DFT results

Ti3CrN4 (Pm-3m) by PBEsol+SOC (remark: doubtful: it includes the strain energy of another functional's geometry) => formation energy referenced to the Fm$\bar{3}$m phases of TiN and CrN -28.62 meV atom⁻¹